rhombohedral Y₃CNF₂ (R3̄m, rhombohedral)
functional: r2SCAN meta-GGA
net magnetization: 0.00 μ_B/atom